Simulation summary

r2SCAN gives RhCu3H in P63mc a formation energy of 0.00 eV per atom.
HSEsol gives GaIrRuZr in Pmmm a formation energy of -0.89 eV per atom.
r²SCAN+rVV10 gives BaCO3 in R3m a formation energy of -2.48 eV per atom. In the lab, BaCO3 (Pnma) shows a formation enthalpy of -1218.8 kJ/mol (298 K).
r2SCAN predicts that HfTiMo in P3m1 has a formation energy of -0.01 eV per atom.
r2SCAN predicts that Na7EuBe8SiO4(AsO4)7 in C2 has a formation energy of -2.21 eV per atom.
r2SCAN predicts that Ac3BeN3 in P4/mmm has a formation energy of -1.12 eV per atom.
r2SCAN predicts that Mg12S11Te in Pmmm has a formation energy of -1.59 eV per atom.
HSE06 predicts that LaScSe3 in Pnma has a formation energy of -2.13 eV per atom.
r2SCAN predicts that B2CsO5TlZn in P1 has a formation energy of -2.06 eV per atom.
r²SCAN+rVV10 predicts that SrHfGe2O7 in C2 has a formation energy of -2.73 eV per atom.
r²SCAN+U predicts that PdTi9O20 in I-4 has a formation energy of -2.99 eV per atom.
r2SCAN predicts that Ir2Pt in P-3m1 has a formation energy of 0.02 eV per atom.
r2SCAN predicts that Si2SmTc2 in I4/mmm (spin polarization neglected) has a formation energy of -0.65 eV per atom.
r2SCAN gives NaO10Sr2Ta5 in P21/m a formation energy of -2.75 eV per atom.
r2SCAN predicts that Al8Ni6Pt4TiZn in I-4 has a formation energy of -0.76 eV per atom.
r2SCAN gives Cu2As2TeSe in Pmn21 a formation energy of -0.12 eV per atom.